Compound & Symmetry & System & Theory & Remark & Surface energy [J/m²] \\
\hline
Ni1 Pd1 Sb1(110) slab & F$\bar{4}$3m, #216 & film 8.3 angstroms in thickness & DFT-HSE06 & doubtful: it includes the strain energy of another functional's geometry & 1.12 \\
In7 Pd2 Sc1(100) slab & I4/mmm, #139 & film 4.5 angstroms in thickness & DFT (LDA) & doubtful: it includes the strain energy of another functional's geometry & 1.08 \\
Ca2MnN3 & P-1 & (001) surface, 5.8 Å film & PBEsol+SOC & - & 1.06 \\
NiAuSn3 & P21/c & (100) surface, 13.1 Å film & DFT-r2SCAN & - & 0.40 \\